Calculated properties

crystal & system & functional & twice the total spin projection (2S_z) at 1 Å & twice the total spin projection (2S_z) at 1.1 Å & twice the total spin projection (2S_z) at 1.2 Å & twice the total spin projection (2S_z) at 1.3 Å & twice the total spin projection (2S_z) at 1.4 Å & twice the total spin projection (2S_z) at 1.5 Å \\
\hline
an isolated pair of neutral Ta atoms & lowest electronic state found, spin-unrestricted & scalar-relativistic r2SCAN & 0.00 & 0.00 & 0.00 & 0.00 & 0.00 & 0.00 \\